AuCu3-type ScIn₃ by SevenNet-l3i5 (machine-learned potential) → longitudinal speed of sound in a polycrystal 3.321 km/s, transverse speed of sound in a polycrystal 1.397 km/s, elastic Debye temperature 164.6 K
rock-salt SnSe (Fm-3m) by TPSS → longitudinal speed of sound in a polycrystal 3.892 km/s, transverse speed of sound in a polycrystal 2.198 km/s, elastic Debye temperature 241.2 K [observed: SnSe (Pnma): transverse speed of sound 1250 m/s (ultrasonic pulse echo); SnSe (orthorhombic distorted rock salt, Pnma): Debye temperature 188 K (300 K); SnSe (α, Pnma): longitudinal speed of sound 2717 m/s]
wurtzite SiGe by r²SCAN → longitudinal speed of sound in a polycrystal 6.611 km/s, transverse speed of sound in a polycrystal 4.031 km/s, elastic Debye temperature 477.5 K
K2SbNbO6 (Fm-3m) by MACE-MPA-0 (machine-learned potential) → longitudinal speed of sound in a polycrystal 7.723 km/s, transverse speed of sound in a polycrystal 4.698 km/s, elastic Debye temperature 655.3 K